Computed values

thermal ALD of TaN on N-terminated ε-TaN(10-11) from TaF5, then NH3, then H2, doses: 10 Pa for 2 s then 100 Pa for 10 s then 100 Pa for 10 s, with 5 s purges | a mean-field microkinetic model on rev-vdW-DF2 (worse than guessing on published processes) (remark: this model missed its lab check; the model lacks some of a nitride's states, so a lack of growth may be false; no growth of TaN; that may be false, as this functional puts deposition too far uphill) | net N growth per cycle (100 °C) 0.00 atoms/nm² | net Ta growth per cycle (100 °C) 0.00 atoms/nm² | net N growth per cycle (200 °C) 0.00 atoms/nm² | net Ta growth per cycle (200 °C) 0.00 atoms/nm²
thermal ALD cycle TiBr4 → purge → (CH3)2NNH2 → purge for TiN on the N/Ti-terminated (100) surface of TiN, doses: 10 Pa for 2 s then 100 Pa for 10 s, with 5 s purges | a mean-field microkinetic model on RPBE//rev-vdW-DF2 (worse than guessing on published processes) (remark: this model missed its lab check; the model lacks some of a nitride's states, so a lack of growth may be false; no growth of TiN; that may be false, as this functional puts deposition too far uphill) | net N growth per cycle (400 °C) 0.00 atoms/nm² | net Ti growth per cycle (400 °C) 0.00 atoms/nm²